HSE06 predicts that a vacancy on the As sublattice (V_{As}) in BeCdSn2As4 (space group I-4) has an E(0/+) - E_VBM of 0.08 eV, an E_CBM - E(0/+) of 0.76 eV, an E(-/0) - E_VBM of 0.33 eV and an E_CBM - E(-/0) of 0.51 eV. r2SCAN with spin–orbit coupling gives MnFe2NiN (space group P4/mmm) a magnetocrystalline anisotropy constant of -0.66 MJ/m³ and an E_MCA of -0.058 meV per magnetic atom.